{"formula": "Zr5In3", "sg": "P6_3/mcm", "xc": "r²SCAN", "B_0 [GPa]": 99}
{"formula": "La8Ge3SbTe4", "sg": "R-3m", "xc": "r2SCAN+rVV10", "magnetic moment [μ_B/atom]": 0.00}
{"formula": "Sc2O3", "sg": "R-3c", "xc": "r²SCAN", "magnetic moment [μ_B/atom]": 0.00}
{"formula": "In2Ge2O7", "sg": "Fd-3m", "case": "gap: HSE06, wavelength: 589, thickness: 500", "xc": "r2SCAN with independent particles and HSE06's gap, at long wavelengths", "long-wavelength refractive index (IPA)": 1.99, "Δn(ω→0) in the IPA": 0.000}
{"formula": "YIn3S6", "sg": "P2_1/m", "xc": "r²SCAN", "cell volume per atom [Å3/atom]": 21.7}
{"formula": "Ce4Ni3Pt", "sg": "Pmm2", "case": "compare: mixture", "xc": "LDA", "volume in the local-density approximation [Å3/atom]": 19.51, "E_form calculated within the LDA [eV atom⁻¹]": -0.386, "maximum local magnetic moment (LDA) [Bohr magnetons]": 0.00}
{"formula": "WTeO6", "sg": "P2_1/c", "xc": "r²SCAN", "electronic part of the relative permittivity at the r²SCAN level": 5.31}
{"formula": "Mg6TiO8", "sg": "Fm-3m", "xc": "r²SCAN", "B_0 [GPa]": 148}
{"formula": "PrPt5(20-21) surface", "sg": "P6/mmm", "xc": "r²SCAN", "surface energy γ [J/m²]": 1.71}
{"formula": "FeCo2Sn3", "sg": "Pmma", "xc": "r²SCAN", "elongation ratio of the Wulff shape": 1.02, "flatness of the equilibrium crystal shape": 1.12, "mean specific surface energy of the Wulff polyhedron [J/m²]": 1.06, "nanoparticle formation energy (size 5 nm) [eV atom⁻¹]": 0.215, "sphericity Ψ of the equilibrium particle shape": 0.94}
{"formula": "Ta4MoFe", "sg": "P4/mmm", "case": "(103) surface", "xc": "r²SCAN", "surface energy γ [J/m²]": 2.73}
{"formula": "Hf2ZrN4", "sg": "Cmcm", "xc": "a search for surface states (r2SCAN)", "computed intrusion of empty surface bands into the bulk gap [eV]": 0.00, "computed energy by which filled surface states extend into the bandgap [eV]": 0.00, "computed total extent of surface states into the band gap [eV]": 0.00}
{"formula": "Hg3Cd8OsTe12", "sg": "P1", "xc": "r2SCAN+rVV10", "computed bandgap energy [eV]": 0.17}
{"formula": "LiTl7Sn8P8S32", "sg": "P1", "xc": "HSEsol", "magnetic moment [μ_B/atom]": 0.00}
{"formula": "yttrium sesquisulfide", "sg": "R-3m", "xc": "r2SCAN+rVV10", "B_0 [GPa]": 35}
{"formula": "ordered Zr0.125Ti0.875N", "sg": "Fm-3m", "case": "dilute-limit P incorporation", "xc": "r²SCAN", "N-site substitutional solution enthalpy of P [eV]": 0.70, "ΔH_sol(P on N site) at saturation [eV]": 2.83, "volume change per P atom substituting for N [Å³]": 11.3}
{"formula": "tricalcium divanadate", "sg": "C2/m", "xc": "HSE", "magnetic moment [μ_B/atom]": 0.00}
{"formula": "CuSbTe", "sg": "C2/m", "xc": "r2SCAN+rVV10", "mass density [g/cc]": 6.21, "energy above the convex hull of competing phases [meV/atom]": 100, "cohesive energy per atom [eV atom⁻¹]": 3.12, "total DOS at the Fermi energy [per eV per atom]": 0.09}
{"formula": "Ba5Ag6", "sg": "Cmmm", "xc": "r²SCAN", "cell volume per atom [Å3/atom]": 34.9}
{"formula": "Ga2GeSe", "sg": "I-42d", "xc": "derived from a search for surface states (r2SCAN)", "surface band gap as a percentage of the bulk gap at the semi-local level [%]": 96}
{"formula": "BaP3", "sg": "C2/m", "xc": "r²SCAN", "cell volume per atom [Å3/atom]": 25.0}
{"formula": "Ba2Cd2(PO4)2(SeO3)", "sg": "P2_1/c", "xc": "HSE", "computed smallest direct gap [eV]": 5.65}
{"formula": "Th2Se5", "sg": "Pbcn", "case": "Ta on Th's site", "xc": "r2SCAN, against HSE06's band edges", "defect donor level below the conduction band edge [eV]": 1.06, "acceptor ionization energy [eV]": 0.77, "energy separation between the deepest defect level and the nearest band edge [eV]": 0.58}
{"formula": "Cu3NbO4", "sg": "Pnma", "xc": "r²SCAN", "magnetic moment [μ_B/atom]": 0.00}